Calculated properties

ordered ScIn0.5Ga0.5O3 in P-3m1, -3% strain along the [0001] axis, no transverse cell relaxation / MACE-MPA-0 (machine-learned potential) (remark: without LO-TO splitting) / highest phonon wavenumber at q = 0 (without LO–TO splitting): 616 1/cm
AsSeI in P3m1 / PET-OMat-S+D3(BJ) (machine-learned potential) (remark: without LO-TO splitting) / highest phonon wavenumber at q = 0 (without LO–TO splitting): 242 1/cm